compound; space group; method; enthalpy of formation [eV atom⁻¹]
LuOF; R-3m; SevenNet-l3i5 (machine-learned potential); -3.74
TiMoC; P31m; GGA-PBEsol; -0.56